A neutral Lu monovacancy (V_Lu) in LuYO3 (R3c) (30-atom supercell) was studied in DD-r2SCANH, where its calculated energy gap between occupied and unoccupied states equals 2.965 eV, its net spin magnetization integrated over the cell equals 3 Bohr magnetons and its maximum local spin moment equals 0.861 Bohr magnetons.
A substitutional Pd impurity at the Cu site (Pd_Cu) in stannite SnHgCu2Se4 (substituted fraction x = 1/8) was studied in TM (remark: doubtful: the cell isn't fully relaxed), where its calculated energy gap between occupied and unoccupied states equals 0.000 eV.